Calculated properties

Q: What does r2SCAN on r2SCAN+rVV10 geometries give for a surface As atom (bonded to H and 3 In; 0.3 Å below the adsorbate-free surface's top heavy atom) beside the adsorbed product of the step N2H4 → NHNH2* + H* (N2H4 dissociates at a bond to H) on bare InAs(110) (coverage 0.64 per nm²) (remark: the product may have lower forms)?
A: The ground-state partial charge on As from Bader analysis is -0.34 e and the QTAIM charge of As in the presence of the core hole, including the hole's charge is -0.39 e.

Q: What does r2SCAN+rVV10 give for the band of the Mo-Cl stretch of Cl bonded to Mo (one mode per cell) at the reacting site after the step O-H* + O-MoCl4* → (O)2MoCl3* + HCl (earlier: MoCl5 binds at O-H and loses Cl as HCl) on a-SiO2 (4.1 OH/nm²) (1.5 nm² surface cell) (remark: one small patch, and a learned potential made the glass; the product may have lower forms)?
A: The bond length averaged over the stretching bonds is 2.262 Å and the longitudinal interatomic force constant (Cartesian IFC) of the bond is 14.4 eV/Å².

Q: What does rev-vdW-DF2 give for the MoSi2(110) surface step SiF2CH3(a) → SiFCH3(a) + F(a) (tetragonal phase, Mo/Si-terminated) (remark: this method missed its lab check)?
A: The energy barrier for the surface reaction from the adsorbed initial state is 0.62 eV.

Task: estimate the PBE0-D3(BJ)//ωB97X-D3(BJ) result for e + Co(CO)(NO)(pyridine) → Co(CO)(NO)⁻ + pyridine (dissociative attachment, gas phase) (py: pyridine) (remark: not checked against measurements).
Answer: thermochemical onset at 0 K -0.24 eV

Task: estimate the HSE06 (partly with r2SCAN force constants) + T-matrix and Boltzmann transport result for zinc substituting for gallium (Zn_Ga) in alpha-Ga2O3 (1 × 10^20 defects per cm^3, each with charge +1 and 2 unpaired electrons, no scattering by free carriers, mean over crystal directions) (remark: the same calculation in r2SCAN missed its lab check on dopants that give free carriers; the defect's scattering is probably a little low; leaves out scattering by the defect's spin or reorientation; the change in the bonds probably reaches beyond the atoms calculated).
Answer: relative reduction in κph (300 K) 15 % and additional thermal resistivity at 300 K 12 m K/kW

Task: estimate the DD-PBE0 on HSE06 geometries result for a complex of sulfur substituting for arsenic and hydrogen in an interstitial position (S_As–H_i) in zincblende GaAs (space group #216) (charge +1, spin 1/2, about C3v symmetry, nucleus: Ga with 4 As at 2.44 to 2.45 Å, 5.86 Å from the atom with the most spin, mean of 3 alike) (remark: this charge is never the stable one; the isotropic part lacks core polarization).
Answer: Fermi contact term for ⁶⁹Ga 22.1 MHz and Ga-69 dipolar hyperfine constant A_dip (A∥ = A_iso + 2A_dip) 1.35 MHz

Task: estimate the DD-PBE0 on HSE06 geometries result for vanadium (V, which isn't a vacancy) on Al's site in α-Al2O3 (space group R-3c) (charge -1, spin 3/2, about C3 symmetry, nucleus: V with 6 O at 2.03 to 2.08 Å, part of the defect and with the most spin).
Answer: site spin magnetisation (Voronoi-cell integration) 2.663 electrons

Task: estimate the DD-PBE0 on HSE06 geometries result for Pd on Si's site in zinc-blende SiGe (space group F-43m) (an ordered alloy, charge +1, spin 1/2, about C3v symmetry, nucleus: Ge with 3 Si at 2.39 Å and 1 Pd at 2.43 Å, with the most spin) (remark: sensitive to the k-mesh; the isotropic part lacks core polarization).
Answer: ⁷³Ge Fermi contact hyperfine interaction -40.3 MHz and ⁷³Ge axial hyperfine parameter b (defined by A∥ = a + 2b) -12.5 MHz

Q: What does HSE06-D3(BJ) on r2SCAN+rVV10 geometries give for a GaSe monolayer on a polar CuBiP2Se6 monolayer (√3×√3 on 1×1, 30° rotation, polar layer bearing the strain, dipole-toward-GaSe state minus dipole-away-from-GaSe state) (remark: not checked against measurements; probably too large, from the D3 term)?
A: The ΔE/A is -1.54 meV Å⁻².

Task: estimate the r2SCAN+rVV10 result for a 4-atom Mn cluster on bare CoSi2(111), ending in a Si-Co-Si trilayer (lowest form found, unreacted with the surface) (remark: this method missed its lab check; the flat form isn't level).
Answer: average adatom–adatom binding energy per atom of the cluster, isolated-adatom reference (positive = attractive) -0.64 eV, cohesive energy per atom of the adsorbed cluster, including its bonding to the surface, vs. free atoms (positive = bound) 3.91 eV and fragmentation energy, N → 2 + 2 atoms, both fragments adsorbed 0.38 eV

Q: What does harmonic transition-state theory on rev-vdW-DF2 give for the reaction SiI* → I* + Si* on Si/Ti-terminated C54-TiSi2(131) (axes a < b < c) (remark: this method missed its lab check on barriers; no saddle was found on the path)?
A: The log10 kf(200 °C) in s⁻¹ is 13.0, the log10 kf(300 °C) in s⁻¹ is 13.1, the log10 kf(400 °C) in s⁻¹ is 13.1 and the log10 of the backward rate constant in site⁻¹ s⁻¹ at 300 °C and unit coverages is 8.6.

Q: What does r2SCAN give for In substituting for Cu at the (112)[1-10] symmetric tilt grain boundary in θ-CuAl2 (most stable site, one solute atom per 0.83 nm²)?
A: The closest In-Cu separation at the solute atom is 2.56 Å, the closest In-Al separation at the solute atom is 2.63 Å, the Bader charge on the In solute atom is -0.68 e and the Voronoi polyhedral volume of the In solute atom is 16.7 Å3.